Simulation summary

formula; space group; case; functional; remark; result
Sc5Rh4Sn; P4/mmm, tetragonal; (110) slab, 4.4 Å thin film; r2SCAN; -; "mean nearest-neighbour distance 2.664 Å; height difference between the highest and lowest nuclei in the film 2.361 Å; closest atom–atom distance 2.580 Å"
AgInZrTe3; P2_1/m, monoclinic; (010) slab, 6.1 Å thin film; PBEsol; -; "mean nearest-neighbour distance 2.800 Å; height difference between the highest and lowest nuclei in the film 5.507 Å; closest atom–atom distance 2.680 Å"
Ru4NiAl5; P4/mmm; (101) surface, 11.7 Å film; r2SCAN; -; "mean nearest-neighbour distance 2.498 Å; height difference between the highest and lowest nuclei in the film 10.78 Å; closest atom–atom distance 2.395 Å"
Mg2Nb2O7; C2/m, monoclinic; (110) slab, 15.5 Å thin film; HSE06; -; "mean nearest-neighbour distance 1.892 Å; height difference between the highest and lowest nuclei in the film 14.48 Å; closest atom–atom distance 1.823 Å"
Sr2Pt2InSn3; Cm, monoclinic; (010) slab, 8.9 Å thin film; r2SCAN; -; "mean nearest-neighbour distance 2.812 Å; height difference between the highest and lowest nuclei in the film 7.017 Å; closest atom–atom distance 2.667 Å"
Mn2ZnC; R3m, rhombohedral; (11-20) slab, 8.4 Å thin film; PBEsol; -; "mean nearest-neighbour distance 2.051 Å; height difference between the highest and lowest nuclei in the film 7.044 Å; closest atom–atom distance 1.847 Å"
ordered Ba0.5Sr0.5Ge; Pmc2_1, orthorhombic; (010) slab, 6.3 Å thin film; r2SCAN; -; "mean nearest-neighbour distance 2.853 Å; height difference between the highest and lowest nuclei in the film 4.962 Å; closest atom–atom distance 2.612 Å"
Pd2Se3; Cmcm, orthorhombic; 2D slab, 1 monolayer; HSE06+D3; -; "mean nearest-neighbour distance 2.413 Å; thickness excluding van der Waals radii 3.800 Å; lattice parameter along the a axis 5.895 Å; lattice parameter b 6.023 Å"
VRuO3; P-1, triclinic; (010) slab, 8.5 Å thin film; r2SCAN; doubtful; "mean nearest-neighbour distance 1.881 Å; height difference between the highest and lowest nuclei in the film 8.020 Å; closest atom–atom distance 1.706 Å"
PtSSe; C2/m, monoclinic; 2D slab, 4L; HSE06+D3; -; "mean nearest-neighbour distance 2.409 Å; thickness excluding van der Waals radii 18.66 Å; average interlayer distance d 5.327 Å"
Au3Ag4Sn2; C2/m, monoclinic; (100) slab, 8.9 Å thin film; r2SCAN; -; "mean nearest-neighbour distance 2.817 Å; height difference between the highest and lowest nuclei in the film 7.999 Å; closest atom–atom distance 2.802 Å"
Ag2SiSe3; P2_1/c, monoclinic; (010) slab, 10.3 Å thin film; HSE06; -; "mean nearest-neighbour distance 2.364 Å; height difference between the highest and lowest nuclei in the film 8.830 Å; closest atom–atom distance 2.179 Å"
GaAl2AsSb2; Cm, monoclinic; (010) slab, 4.2 Å thin film; HSE06; -; "mean nearest-neighbour distance 2.478 Å; height difference between the highest and lowest nuclei in the film 2.848 Å; closest atom–atom distance 2.393 Å"
beta-indium monoselenide; -; 2D slab, 1 monolayer; r²SCAN+D3(BJ); -; "mean nearest-neighbour distance 2.645 Å; thickness excluding van der Waals radii 5.334 Å; lattice parameter along the a axis 4.016 Å"
TaNbN2; Imm2; (100) surface, 7.2 Å film; PBEsol; -; "mean nearest-neighbour distance 2.097 Å; height difference between the highest and lowest nuclei in the film 5.757 Å; closest atom–atom distance 1.978 Å"
IrCu; P4/nmm, tetragonal; (110) slab, 7.7 Å thin film; r2SCAN; -; "mean nearest-neighbour distance 2.518 Å; height difference between the highest and lowest nuclei in the film 5.638 Å; closest atom–atom distance 2.440 Å"
KCoCl3; -; (10-10)-oriented film, roughly 12 angstroms thick, using the ordered phase's crystallographic axes, outermost potassium atoms replaced by sodium; PBEsol; -; "mean nearest-neighbour distance 2.512 Å; thickness excluding van der Waals radii 9.571 Å; substituent–host NN distance in the slab 2.739 Å"
K4BeP2; R-3m, rhombohedral; (11-20) slab, 8.3 Å thin film; HSE06; -; "mean nearest-neighbour distance 2.661 Å; height difference between the highest and lowest nuclei in the film 5.637 Å; closest atom–atom distance 1.986 Å"
MgPdF4; -; (010) film, about 13 Å thick ({110} on the underlying tetragonal axes), with Cl for the outermost F; PBEsol; -; "mean nearest-neighbour distance 2.050 Å; thickness excluding van der Waals radii 13.50 Å; substituent–host NN distance in the slab 2.365 Å"
VW3Cr4; P4/mmm, tetragonal; (110) slab, 8.4 Å thin film; r2SCAN; -; "mean nearest-neighbour distance 2.505 Å; height difference between the highest and lowest nuclei in the film 6.323 Å; closest atom–atom distance 2.449 Å"
ordered Ga0.5Al0.5N; Pna2_1, orthorhombic; (010) slab, 15.7 Å thin film; r2SCAN; -; "mean nearest-neighbour distance 1.874 Å; height difference between the highest and lowest nuclei in the film 14.21 Å; closest atom–atom distance 1.781 Å"
Pd2AuAgSn4; P-3m1, trigonal; (11-20) slab, 10.4 Å thin film; r2SCAN; -; "mean nearest-neighbour distance 2.689 Å; height difference between the highest and lowest nuclei in the film 8.406 Å; closest atom–atom distance 2.608 Å"
Ti4CrPd3; P4/mmm, tetragonal; (110) slab, 10.3 Å thin film; PBEsol; -; "mean nearest-neighbour distance 2.601 Å; height difference between the highest and lowest nuclei in the film 8.610 Å; closest atom–atom distance 2.468 Å"
FeCoPt2; I4/mmm; (100) surface, 5.7 Å film; PBEsol; -; "mean nearest-neighbour distance 2.605 Å; height difference between the highest and lowest nuclei in the film 3.724 Å; closest atom–atom distance 2.596 Å"
KSr2RuO5; Immm, orthorhombic; (010) slab, 6.1 Å thin film; r2SCAN; not the ground state; "mean nearest-neighbour distance 2.106 Å; height difference between the highest and lowest nuclei in the film 5.166 Å; closest atom–atom distance 1.887 Å"
Sc2MoSi2; P4/mbm, tetragonal; (100) slab, 13.3 Å thin film; r2SCAN; -; "mean nearest-neighbour distance 2.557 Å; height difference between the highest and lowest nuclei in the film 12.12 Å; closest atom–atom distance 2.414 Å"
L21 Ni2MnIn; -; (110) slab, 8.4 Å thin film; PBEsol; -; "mean nearest-neighbour distance 2.491 Å; height difference between the highest and lowest nuclei in the film 6.980 Å; closest atom–atom distance 2.441 Å"
BaNiF4 (barium nickel fluoride); Cmc2_1, orthorhombic; (010) slab, 7.2 Å thin film; r2SCAN; -; "mean nearest-neighbour distance 2.088 Å; height difference between the highest and lowest nuclei in the film 5.502 Å; closest atom–atom distance 1.934 Å"
CaLa2HfO6; P2_1/c, monoclinic; (010) slab, 9.0 Å thin film; HSE06; -; "mean nearest-neighbour distance 2.140 Å; height difference between the highest and lowest nuclei in the film 7.741 Å; closest atom–atom distance 1.933 Å"
La2ScZn; P4mm, tetragonal; (110) slab, 5.0 Å thin film; r2SCAN; -; "mean nearest-neighbour distance 2.947 Å; height difference between the highest and lowest nuclei in the film 2.747 Å; closest atom–atom distance 2.727 Å"
Hf2Ta2C3; R3m, rhombohedral; (11-20) slab, 6.4 Å thin film; r2SCAN; -; "mean nearest-neighbour distance 2.100 Å; height difference between the highest and lowest nuclei in the film 4.984 Å; closest atom–atom distance 2.020 Å"
YbSn3; -; (111)-oriented film, thickness ≈ 11 Å, In substituted for the outermost Sn; PBEsol; -; "mean nearest-neighbour distance 3.203 Å; thickness excluding van der Waals radii 8.089 Å; substituent–host NN distance in the slab 3.231 Å"